DFT results

Cu5AgRu2 (P3m1, #156), -3% uniaxial strain along [0001] by LAK → theoretical VBM–CBM gap 0.00 eV
PtRu (Pm-3m, #221) by PBEsol+DMFT → maximum PM-phase persistent d-shell moment 0.397 μB, highest instantaneous on-site magnetic moment of the d electrons 1.667 μB, quasiparticle mass enhancement 1.317